Computed values

Si–N bond rupture upon H3PO4 attack on the silicon nitride model compound Si(NH2)2F-NH2 in aqueous media, 3 additional explicit water molecules, 1 M etchant, associative mechanism
functional: ωB97M-V/SMD//B3LYP-D4
remark: this method missed its lab check; the change with temperature is unreliable; ωB97M-V's Si-N barriers are far below those from measured etch rates
ΔG‡(80 °C, largest rise from reactants or any earlier minimum): 40.0 kJ mol⁻¹
log10 of the per-bond transition state theory rate in s⁻¹ at 80 °C in 1 M etchant: 6.9
ΔG‡(160 °C, largest rise from reactants or any earlier minimum): 39.1 kJ mol⁻¹
log10 of the per-bond transition state theory rate in s⁻¹ at 160 °C in 1 M etchant: 8.2

wet-etch step in which HF in water breaks the Si-Ge bond of the SiGe cluster model SiH2(GeH3)-GeH3, 3 additional explicit water molecules, 1 M etchant, associative mechanism
functional: ωB97M-V/SMD//B3LYP-D4
remark: this method missed its lab check; the change with temperature is unreliable; ωB97M-V's barriers for Ge and SiGe are far above those from measured etch rates
ΔG‡(80 °C, largest rise from reactants or any earlier minimum): 99.6 kJ mol⁻¹
log10 of the per-bond transition state theory rate in s⁻¹ at 80 °C in 1 M etchant: -1.9

the aqueous cleavage of the Ge-Ge bond of GeF3-GeH3 (a cluster model of germanium) by water, 3 further explicit waters, in pure water, associative path
functional: ωB97M-V/SMD//B3LYP-D4
remark: this method missed its lab check; the change with temperature is unreliable; ωB97M-V's barriers for Ge and SiGe are far above those from measured etch rates
ΔG‡(80 °C, largest rise from reactants or any earlier minimum): 200.0 kJ mol⁻¹
base-10 logarithm of the per-bond Eyring rate (s⁻¹) in neat water at 80 °C: -16.7
ΔG‡(160 °C, largest rise from reactants or any earlier minimum): 215.3 kJ mol⁻¹
base-10 logarithm of the per-bond Eyring rate (s⁻¹) in neat water at 160 °C: -13.0

Si–O bond cleavage in SiF3-OSi(OH)3 (SiO2 cluster model) by HF with HCl in aqueous solution, 3 extra explicit H2O, [preassociated etchant] = 1 M, associative mechanism
functional: ωB97M-V/SMD//B3LYP-D4
remark: this method missed its lab check; the change with temperature is unreliable
ΔG‡(80 °C, largest rise from reactants or any earlier minimum): 39.6 kJ mol⁻¹
log10 of the pseudo-first-order Eyring rate constant per bond in s⁻¹ at 80 °C and 1 mol/L preassociated etchant: 7.0

rupture of the silicon–carbon bond of the low-k organosilicate model compound Si(OH)3-CH3 by the HF2⁻ anion in an aqueous medium, 3 additional explicit water molecules, 1 M etchant, associative mechanism
functional: ωB97M-V/SMD//B3LYP-D4
remark: this method missed its lab check; the change with temperature is unreliable; B3LYP-D4 and ωB97M-V disagree, so the saddle may be misplaced
ΔG‡(80 °C, largest rise from reactants or any earlier minimum): 158.4 kJ mol⁻¹
log10 of the per-bond transition state theory rate in s⁻¹ at 80 °C in 1 M etchant: -10.6

Si–O bond cleavage in the silicon oxynitride cluster model Si(NH2)3-OSiH3 by HF in aqueous solution, 3 additional explicit water molecules, 1 M etchant, associative mechanism
functional: ωB97M-V/SMD//B3LYP-D4
remark: this method missed its lab check; the change with temperature is unreliable; probably overstates the barrier, as another protonated group would leave first
activation free energy at 80 °C (largest rise from the reactants or any earlier minimum, on or off the pathway): 75.1 kJ mol⁻¹
log10 of the per-bond transition state theory rate in s⁻¹ at 80 °C in 1 M etchant: 1.8

cleavage of the In–Sb bond by aqueous OH⁻ in the In(OH)2(H2O)-SbH2 cluster model of InSb, 1 M etchant, +3 explicit H2O, hydrolytic cleavage
functional: ωB97M-V/SMD//B3LYP-D4
remark: this method missed its lab check; the change with temperature is unreliable; the metal has fewer neighbors than in many solids, so may react far more easily than its film; the metal may hold too few waters; ωB97M-V's barriers on metals are below measured ones
ΔG‡(80 °C, largest rise from reactants or any earlier minimum): 123.5 kJ mol⁻¹
log10 of the per-bond transition state theory rate in s⁻¹ at 80 °C in 1 M etchant: -5.4

Ge-Ge scission by HF2⁻(aq) (Ge model cluster: GeH2(GeH3)-GeH3), direct mechanism with no adduct intermediate, 3 additional explicit waters, etchant concentration 1 mol/L
functional: ωB97M-V/SMD//B3LYP-D4
remark: this method missed its lab check; the change with temperature is unreliable; a lower path may exist; ωB97M-V's barriers for Ge and SiGe are far above those from measured etch rates
ΔG‡(80 °C, largest rise from reactants or any earlier minimum): 153.4 kJ mol⁻¹
log10 of the per-bond transition state theory rate in s⁻¹ at 80 °C in 1 M etchant: -9.8